nickel dioxide (NiO2) (Fm-3m)
functional: LDA
near-Fermi-level density of states (DOS, window half-width ≈ 0.2 eV): 0.722 states/eV per atom
Fermi velocity averaged over the Fermi surface: 2.767 10⁵ m/s
relative energy vs. the P-3m1 polymorph: 423.8 meV per atom

mercury lead zinc telluride (HgPbZn2Te4) (C2/m)
functional: r2SCAN
near-Fermi-level density of states (DOS, window half-width ≈ 0.2 eV): 0.305 states/eV per atom

silver bromide (AgBr4) (C2/m)
functional: HSE06+D3(BJ)
remark: doubtful
near-Fermi-level density of states (DOS, window half-width ≈ 0.2 eV): 0.247 states/eV per atom

tantalum niobium cobalt silicide (TaNbCo2Si4) (P-4m2)
functional: r2SCAN
near-Fermi-level density of states (DOS, window half-width ≈ 0.2 eV): 0.735 states/eV per atom

intermetallic RhPt5 (P4/mmm), (001) in-plane biaxial strain of +3%
functional: r2SCAN
near-Fermi-level density of states (DOS, window half-width ≈ 0.2 eV): 1.776 states/eV per atom
mean in-plane stress σ∥ (positive = tensile): 6.214 GPa

intermetallic AuPt5 (C2/m), at 16 gigapascals
functional: r2SCAN
near-Fermi-level density of states (DOS, window half-width ≈ 0.2 eV): 1.296 states/eV per atom

tungsten carbide (W4C3) (R-3m), lattice fixed to that of V4C3
functional: vdW-DF-cx
near-Fermi-level density of states (DOS, window half-width ≈ 0.2 eV): 0.412 states/eV per atom

SrMnPb (P4/nmm)
functional: PBEsol
remark: not the ground state
near-Fermi-level density of states (DOS, window half-width ≈ 0.2 eV): 0.830 states/eV per atom
electron spin polarization in an energy window around EF: -29.86 %
G_VRH: 21.71 GPa
Hill Young's modulus EH: 54.62 GPa
c11: 78.29 GPa
c12: 13.69 GPa

CuClI (P-1)
functional: rev-vdW-DF2
near-Fermi-level density of states (DOS, window half-width ≈ 0.2 eV): 0.577 states/eV per atom

V4Zr (I4/m)
functional: LAK
near-Fermi-level density of states (DOS, window half-width ≈ 0.2 eV): 1.452 states/eV per atom

hafnium palladium nickel germanide (HfPd2NiGe2) (P-4m2)
functional: r2SCAN
near-Fermi-level density of states (DOS, window half-width ≈ 0.2 eV): 0.627 states/eV per atom

intermetallic V2Al (Cmcm)
functional: LDA
near-Fermi-level density of states (DOS, window half-width ≈ 0.2 eV): 0.898 states/eV per atom